DFT results

formula  symmetry  system  functional  remark  result
Co4Pd  R-3m  no spin  LDA  doubtful: it includes the strain energy of another functional's geometry  energy relative to the ferromagnetic start 199.1 meV per Co atom
Zn2Hg2STe3  P3m1  -  PBEsol  -  bulk modulus 49 GPa
CoPdSi4  R-3m  -  r2SCAN  -  density 5.475 g/cm³; mean distance to the nearest neighbour 2.316 Å; lattice constant a 3.858 Å; lattice constant c 19.61 Å; mean distance from the Co site to its 8 nearest neighbours 2.320 Å
Zr2TiGe2  P4/mbm  -  r2SCAN  -  calculated band gap 0.0 eV
LaBi3Mo4N12  C2  -  r2SCAN  -  calculated smallest direct gap 1.395 eV
EuAuP  I-4m2  -  AM05+U+SOC  -  magnetic moment 2.3 μB/atom
Ta2SnS6  C2/m  -  SG4  -  calculated band gap 0.0 eV
Ta2MoS5Se  Cm  +3% shear strain between [100] and [010]  r²SCAN+D3(BJ)-ATM+SOC  -  density of states within about 0.2 eV of the Fermi level 0.579 states/eV per atom